the reaction BH2N(C(CH3)(NCH3))(CH3)* → Me-amd* + BH2* on Ru(10-11), Me-amd: N,N'-dimethylacetamidinate; RPBE//rev-vdW-DF2; ETS − EIS, with the adsorbed reactant as initial state 1.11 eV; Ea,app (from the gas-phase reactant) -0.52 eV
*Mo(C2H5) → *Mo + *C2H5 on Mo(110); optB88-vdW//rev-vdW-DF2 (remark: the same calculation in rev-vdW-DF2 missed its lab check); ETS − EIS, with the adsorbed reactant as initial state 0.12 eV
reaction Si(CH3)(N(C(CH3)(NCH3))(CH3))* → SiN(C(CH3)(NCH3))(CH3)* + CH3* on Ir(111); r2SCAN+rVV10//rev-vdW-DF2 (remark: the same calculation in rev-vdW-DF2 missed its lab check); ETS − EIS, with the adsorbed reactant as initial state 1.63 eV
elementary step CH3CHOH* + * → CH3COH* + H* on Rh(111); r2SCAN+rVV10//rev-vdW-DF2 (remark: the same calculation in rev-vdW-DF2 missed its lab check; the slab's lower magnetic state isn't used); ETS − EIS, with the adsorbed reactant as initial state 0.31 eV